r2SCAN on r2SCAN+rVV10 geometries run on a-InGaZnO4 (6.9 OH/nm²), surface O atom (bonded to Zn and Ga, and to Ti of the adsorbate; 0.5 Å below the adsorbate-free surface's top heavy atom) beside the adsorbed product of the step O-Ti(NMe2)3* + H2O → O-Ti(NMe2)2(OH)* + HNMe2 (earlier: Ti(NMe2)4 binds at O-H and loses NMe2 as HNMe2), coverage 0.86 per nm² (remark: one small patch, and a learned potential made the glass; the surface is metastable, as it has a lower form; the product may have lower forms) finished: ground-state partial charge on O from Bader analysis = -1.24 e, Bader charge on O in the core-hole state, including the charge of the hole = -0.78 e
r2SCAN run on an extra O atom in amorphous Ru46W28N26, in one cell, at the most stable site, with nearby atoms W 1.95, W 2.11, W 2.15 Å away (remark: a most stable site has a host atom moved to another place, and a lower one may have been missed; a learned potential made the glass) finished: O Bader charge = -1.16 e, approximate partial molar volume of oxygen (per atom) = 0.9 Å³, maximum atomic displacement in the host (occurring for N) = 3.49 angstrom